DFT results

The reaction O-H* + Ga(iPr)3 → O-Ga(iPr)2* + C3H8 (first ligand exchange) on hydroxylated β-Ga2O3(010) with 5.8 terminal and 5.8 bridging OH/nm² (A = 1.37 nm² per surface cell) was studied in rev-vdW-DF2//r²SCAN+rVV10 (remark: not checked against measurements), where its adsorption energy before reaction (negative if bound) equals -1.15 eV, its reaction energy (from the separated reactants to the separated products) equals -1.88 eV, its reaction energy (from the separated reactants to the separated products, at the best site found) equals -2.10 eV, its reaction energy (from the separated reactants to the adsorbed products, before desorption) equals -2.11 eV and its desorption energy of the gaseous product equals 0.23 eV.
The band of the bend of OH bonded to Hf and Si (one mode per cell) at the reacting site after the step Ge-O-H* + Hf(NMe2)4 → Ge-O-Hf(NMe2)3* + HNMe2 (earlier: GeCl4 binds at O-H and loses Cl as HCl, then H2O replaces the grafted group's Cl with OH, releasing HCl (three times)) on α-cristobalite SiO2(101) surface with 4.9 single silanol groups per nm² (in-plane cell area of 1.6 nm²) was studied in rev-vdW-DF2 (remark: not checked against measurements; the product may have lower forms), where its infrared intensity (per cell, field normal to the surface) equals 52 km/mol.